[ωB97M-V//ωB97X-D3(BJ)] gaseous TiCl, name: titanium monochloride: Ti 4s character of the orbital vacated on vertical ionization = 74 %, Ti 3d character of the orbital vacated on vertical ionization = 20 %, fraction of the vertically ionized orbital outside the occupied free-atom shells = 6 %, r_rms (ionized orbital, vertical ionization) = 1.9 Å
[ωB97M-V//ωB97X-D3(BJ)] gaseous TiEt, name: ethyltitanium: Ti 4s character of the orbital vacated on vertical ionization = 76 %, Ti 3d character of the orbital vacated on vertical ionization = 18 %, fraction of the vertically ionized orbital outside the occupied free-atom shells = 6 %, r_rms (ionized orbital, vertical ionization) = 1.9 Å
[ωB97M-V//ωB97X-D3(BJ)] gaseous Ti(NH2), name: amidotitanium: Ti 4s character of the orbital vacated on vertical ionization = 82 %, Ti 3d character of the orbital vacated on vertical ionization = 10 %, fraction of the vertically ionized orbital outside the occupied free-atom shells = 7 %, r_rms (ionized orbital, vertical ionization) = 2.0 Å